Computed values

An O atom (neighbours Ga at 1.84 Å (which has 4 O), Ga at 1.87 Å (5 O), Ga at 1.89 Å (6 O)) in indium gallium oxide (amorphous, 1 In per 2 Ga) (defect-free quenched configuration #6) was studied in LAK ΔSCF on r2SCAN geometries (remark: not checked against measurements; a learned potential made the glass), where its O 1s core-level binding energy shift relative to the O average in the defect-free film equals -0.51 eV.

An O atom (neighbours Zn at 1.93 Å (which has 4 O), In at 2.07 Å (6 O), In at 2.10 Å (5 O)) in indium zinc oxide (amorphous, 5 In per 1 Zn) (defect-free quenched configuration #6) was studied in LAK ΔSCF on r2SCAN geometries (remark: not checked against measurements; a learned potential made the glass), where its O 1s core-level binding energy shift relative to the O average in the defect-free film equals -0.22 eV.

An O atom (in C2F3O2; bonded to C, and to Y of the surface) of the adsorbed product of the step OH* + CF3COOH → O2CCF3* + H2O on surface-hydroxylated bixbyite-structured Y2O3(111) bearing 3.1 bridge-bonded OH per nm² (areal coverage of 0.52 per square nanometer) was studied in PBEsol ΔSCF on r2SCAN+rVV10 geometries (remark: not checked against measurements; the product may have lower forms; less sure, as electrons probably drifted into a level that the hole pulls down), where its O 1s XPS chemical shift referenced to the O atom bonded to C in the free CF3COOH molecule equals -3.04 eV.

The complex formed by a Zr-for-In substitution and a Ga-for-In substitution in bixbyite In2O3 (charge +1, on the In site with 6 O at 2.18 Å and the In site with 6 O at 2.13 to 2.23 Å, atom: O with 1 Zr at 2.08 Å, 1 Ga at 2.11 Å and 2 In at 2.29 Å, 2.1 Å from the defect) was studied in r2SCAN ΔSCF (remark: such values missed their lab check), where its O 1s core-level shift (CLS) referenced to the ideal bulk crystal equals 0.39 eV, its initial-state contribution to the O 1s core-level shift relative to the perfect crystal equals 0.36 eV and its final-state term of the O 1s CLS (referenced to the defect-free bulk) equals 0.03 eV.